At the r²SCAN-L level, GeHfSiTa3 (space group C2) (remark: doubtful: it includes the strain energy of another functional's geometry) shows a mixing energy relative to HfTa3Si2 and HfTa3Ge2 in the Fmm2 structure of 6.444 meV atom⁻¹.